According to PET-OMAD-S (machine-learned potential), CuIn [P4/mmm, no. 123] (input structure in space group P4/mmm) (remark: doubtful: it relaxed to a cell whose proportions differ from the given one's by over 8%) has a ΔEf of 0.13 eV atom⁻¹. According to vdW-DF, Pb₂BiTaO₆ [Amm2, no. 38] (remark: doubtful: it includes the strain energy of another functional's geometry) has a ΔEf of -1.88 eV atom⁻¹. According to DFT-LDA, ZrSSe [P2₁/m, no. 11] (remark: doubtful: it includes the strain energy of another functional's geometry) has a ΔEf of -1.60 eV atom⁻¹. At the GGA-PBE level, SnYSbS₄ [I4̄m2, no. 119] (remark: doubtful: it includes the strain energy of another functional's geometry) shows a ΔEf of -0.90 eV atom⁻¹. At the PET-OMat-S (machine-learned potential) level, ordered Cd₀.₅Hg₀.₅Te [P3m1, no. 156] shows a ΔEf of -0.31 eV atom⁻¹. According to MS2, ScInO₃ [R32, no. 155] (remark: doubtful: it includes the strain energy of another functional's geometry) has a ΔEf of -2.62 eV atom⁻¹. At the SCAN level, Ba4GeBr4 [P-43m] shows a ΔEf of -1.76 eV atom⁻¹. According to GGA-PBE, B2 CoFe [Pm-3m] has a ΔEf of -0.07 eV atom⁻¹. At the SevenNet-0+D3(BJ) (machine-learned potential) level, CaAl₂ZrO₆ [R32, no. 155] shows a ΔEf of -3.18 eV atom⁻¹. According to r²SCAN, BaMg₄La [F4̄3m, no. 216] (remark: doubtful: it includes the strain energy of another functional's geometry) has a ΔEf of -0.08 eV atom⁻¹. At the MACE-MPA-0 (machine-learned potential) level, La2O2Te [I4/mmm] shows a ΔEf of -3.15 eV atom⁻¹. At the GGA-PBEsol level, YGaAl₆N₈ [Pm, no. 6] shows a ΔEf of -1.32 eV atom⁻¹. According to GGA-PBE, SrZrGa₂Pb₂ [Amm2, no. 38] has a ΔEf of -0.24 eV atom⁻¹. According to rev-vdW-DF2, InBN₂ [P6̄m2, no. 187] has a ΔEf of 1.04 eV atom⁻¹. According to PET-OMAD-S (machine-learned potential), Al₆Sb₅Bi [P4̄m2, no. 115] has a ΔEf of -0.08 eV atom⁻¹. According to PBE+D3(BJ), TiSnS₃Se [P3m1, no. 156] has a ΔEf of -0.87 eV atom⁻¹.